- KAcZr2O6 (Cm): PBEsol total magnetic moment per atom 0.00 Bohr magnetons per atom
- potassium hafnium fluoride (K2HfF6) (P-3m1): r²SCAN high-frequency dielectric constant 2.09, wavenumber of the lowest optical phonon at the Γ point -50 cm⁻¹, maximum zone-center phonon frequency with LO-TO splitting 597 cm⁻¹
- Zn2PCl (P3m1): r2SCAN+rVV10 density 3.73 g cm⁻³, ΔE vs. competing phases 120 meV atom⁻¹, E_coh 2.63 eV/atom, N(E_F) 0.04 per eV per atom
- Mo2B2TeSe5 (P3m1): r2SCAN with spin-orbit coupling E_g (r2SCAN+SOC) 0.53 eV
- Ca3AlN3 (P2_1/c): DD-r2SCANH offset of the lowest direct gap above the band gap computed with DD-r²SCANH 0.13 eV
- NaSn2SbS4 (Cm): r2SCAN+rVV10 total magnetic moment per atom 0.00 Bohr magnetons per atom
- Ti2NbIn (Fm-3m): PBEsol total magnetic moment per atom 0.00 Bohr magnetons per atom
- Sr6NiGe (P3m1): r²SCAN formation energy from the elements -0.22 eV/atom
- CuHgTaTe4 (I-4): r2SCAN+rVV10 formation energy from the elements -0.08 eV/atom
- ThCuTl (P6_3mc): PBEsol with the coupling to phonons Sommerfeld constant γ 3.90 mJ/(mol K²)
- LiRh2Sb (Fm-3m), element: Sb: PBEsol, harmonic PBEsol rms displacement of Sb along one axis at 298 K 0.065 Å
- Na3LuF6 (P-1): r²SCAN calculated band gap 6.49 eV